Crystal; System; Theory; Remark; Result
aqueous cleavage of the Si-H bond of SiH-H on an edge of a ten-atom cage cut from silicon and capped with H, as on a (100) face (a cluster model of silicon) by F⁻ with NH4⁺; 3 extra explicit H2O, [preassociated etchant] = 1 M, direct route, no adduct; LC-ωPBE-D3(BJ)/SMD//B3LYP-D4; "this method missed its lab check; a lower path may exist"; "activation free energy at 25 °C (largest rise from the reactants or any earlier minimum) 100.2 kJ mol⁻¹; lg(k/s⁻¹) per bond from Eyring theory at 25 °C and c(preassociated etchant) = 1 mol/L -4.8"
gas-phase ligand-exchange reaction SnCl₂ + AlI₃ → SnClI + AlClI₂; -; PW6B95-D3(BJ)//ωB97X-D3(BJ); not checked against measurements; heat of reaction ΔH at 298 K -23.6 kJ mol⁻¹